Hf₂Zr₃S₇Se₃, vanadium substituting for Hf (next to 2 S and 4 Se) in a sheet, 1 out of 4 | r²SCAN | total spin magnetic moment of the cell: 1 μB | highest spin moment of any atom: 1.187 μB
Sc2CrSbO8 (space group Cmmm), neutral Sc vacancy, 24-atom cell | r²SCAN+rVV10 | total spin magnetic moment of the cell: 0.961 μB | highest spin moment of any atom: 0.126 μB